Simulation summary

| crystal | system | functional | remark | Hf 4f7/2 core ionization energy (relative to the vacuum level of the surface with no adsorbate, calibrated using one experimental peak) [eV] |
|---|---|---|---|---|
| bare (001) surface of monoclinic HfO2 | surface Hf atom (bonded to 6 O, and to Cl of the adsorbate; 1.1 Å below the adsorbate-free surface's top heavy atom) beside intact adsorbed ZrCl4, coverage = 0.95/nm2 | HSE06 ΔSCF on r2SCAN+rVV10 geometries | its lab check passed, but had no case like this; the surface is metastable, as it has a lower form; partly dissociated, with a bond stretched by over 18%; its calibration, in a metal, may not carry over; a bond of the surface opens; less sure for a transition metal in a compound | 22.27 |